tetragonal intermetallic WRhNi₆(100) surface [I4/mmm] (5.5 Å thick film) was studied in r²SCAN (remark: doubtful: it includes the strain energy of another functional's geometry), where its surface formation energy equals 2.65 J/m^2.

As_{Sn} (site 2 of 6) in triclinic Sn₃Ge₄ (tin germanide) [P1] (site fraction 1/12) was studied in LDA, where its DOS near EF (about ±0.4 eV) equals 0.161 states/eV per atom.

Within HSE, the (001) face of tetragonal SnGe₂ (tin germanide) [I4₁/amd] (H-terminated 18.0 Å slab) is found to have a valence band maximum below the vacuum level of 4.62 eV.

V_{Ta} (q = 0) in orthorhombic Zr₃TaSi₂ (zirconium tantalum silicide) [Fmm2] (supercell size: 36 atoms, reference: pure elements) was studied in PET-OMAD-S (machine-learned potential), where its defect formation energy equals 2.97 eV.